Simulation summary

## LiAg$_{2}$BiCl$_{6}$ (space group R3), V$_\text{Cl}$[0] center (site 1 of 2), cell size N$_{atoms}$ = 30
DSH results
calculated occupied-unoccupied gap: 2.065 eV
total spin moment m$_{s}$ of the cell: 1 μB
highest spin moment of any atom: 0.401 μB

## W8Mo (space group I4/mmm), neutral Mo-on-W antisite (next to 2 Mo and 6 W), 27-atom cell
r2SCAN results
density of electronic states g(E) within roughly 0.4 eV on either side of the Fermi level: 0.481 states/eV per atom

## tin selenide (SnSe) (space group P2$_{1}$/m)
r²SCAN+rVV10 results
median photon energy hν for optical transitions: 2.340 eV

## TaPd$_{3}$ (space group P2$_{1}$/m), Cu$_\text{Pd}$ center (site 4 of 4), on 1 of 24 sublattice sites
WC results
remark: doubtful: it includes the strain energy of another functional's geometry
substitutional energy: 0.8 eV

## Zr$_{2}$Pd$_{2}$InSb (space group I$\bar{4}$2d)
HSE06 results
calculated maximum gap around the Fermi energy: 0.676 eV
calculated occupied-unoccupied gap: 0.676 eV

## Ti$_{2}$PSb (space group P6$_{3}$/mmc), Ge$_\text{Sb}$ center, on 1 of 8 sublattice sites
HSE06 results
density of electronic states g(E) within roughly 0.4 eV on either side of the Fermi level: 0.363 states/eV per atom

## TiAl$_{5}$ (010) (space group Cmmm), 12.5 Å slab
LDA results
electron work function: 4.5 eV

## Cs$_{2}$NiBr$_{5}$ (space group I4mm)
PET-OMat-S (machine-learned potential) results
volume per atom: 40 Å^3/atom

## full-Heusler TiCo$_{2}$Sn (110), 8.5 Å slab
PBEsol results
mean nearest-neighbour distance: 2.453 angstrom
slab thickness between the outermost nuclei: 6.870 angstrom
separation of the closest pair of atoms: 2.362 angstrom

## beta-tungsten diphosphide, Li$_\text{W}$ center, 8.33% Li doping
LDA results
density of electronic states g(E) within roughly 0.4 eV on either side of the Fermi level: 0.228 states/eV per atom

## GeBiSbTe₄ (space group C2/m), freestanding sheet, 1 layer
rev-vdW-DF2 results
EA: 4.3 eV

## spinel zinc gallate (space group Fd$\bar{3}$m), Zr$_\text{Ga}$ center, on 1 of 8 sublattice sites
r2SCAN results
substitutional energy: -1.4 eV